Computed values

Q: What does r²SCAN+rVV10 give for MoOF4 (P21/c)?
A: The electron density of states mass is 27 m_e, the effective density of conduction states at 300 K is 3.6e+21 per cm³, the distance to the next conduction band is 0.00 eV, the hole mass is 30 m_e, the hole density of states mass is 19 m_e and the effective density of valence states at 300 K is 2.1e+21 per cm³.

Task: estimate the r²SCAN+rVV10 result for C20H28Cd3N2O20 (No. 2).
Answer: electron density of states mass 5.8 m_e, effective density of conduction states at 300 K 3.5e+20 per cm³, distance to the next conduction band 0.05 eV, hole mass 8.9 m_e, hole density of states mass 8.3 m_e and effective density of valence states at 300 K 6e+20 per cm³

Q: What does r²SCAN+rVV10 give for NdPdBi (No. 216)?
A: The electron density of states mass is 2.1 m_e, the effective density of conduction states at 300 K is 7.9e+19 per cm³, the distance to the next conduction band is 1.79 eV, the hole mass is 0.22 m_e, the hole density of states mass is 0.61 m_e and the effective density of valence states at 300 K is 1.2e+19 per cm³.

Measurements on InAs (F-43m) find a hole mass of 0.41 m_e (mean value).
Task: estimate the r²SCAN+rVV10 result for wurtzite InAs (P63mc).
Answer: electron density of states mass 0.019 m_e, effective density of conduction states at 300 K 6.7e+16 per cm³, distance to the next conduction band 0.76 eV, hole mass 0.64 m_e, hole density of states mass 0.98 m_e and effective density of valence states at 300 K 2.4e+19 per cm³